First-principles data

- hexagonal AgRu (P-6m2): PBE ΔE_f 0.59 eV atom⁻¹
- RbLuOS (R3m): PBE ΔE_f -2.14 eV atom⁻¹
- LuGaAl6O12 (R3): LDA (remark: doubtful: it includes the strain energy of another functional's geometry) ΔE_f -3.24 eV atom⁻¹
- TaMoSe4 (Pmmn), sheet, 1 layer: PBE+D3(BJ) ΔE_f -0.61 eV atom⁻¹